DFT results

L12 NbZn₃ | r²SCAN, from the optical spectrum | Drude plasma frequency 4.61 eV
NaBa₂PbH in P4/mmm | r2SCAN | crystal density 5.38 g/cm^3 | energy above the lowest-energy combination of other phases 27 meV atom⁻¹ | cohesive energy per atom 2.62 eV per atom | electronic density of states at the Fermi level N(E_F) 0.28 per eV per atom
TaO(PO₄) in Imm2 | r2SCAN | energy above the lowest-energy combination of other phases 33 meV atom⁻¹
CaB₂O₄(I) | r²SCAN+rVV10 with independent particles and HSE06's gap | high-frequency dielectric constant ε_∞ in the independent-particle approximation 2.69 | V_d 71.6 | polarization anisotropy of the absorption onset 0.53 eV | optical absorption coefficient α at 589 nm 0.00 per μm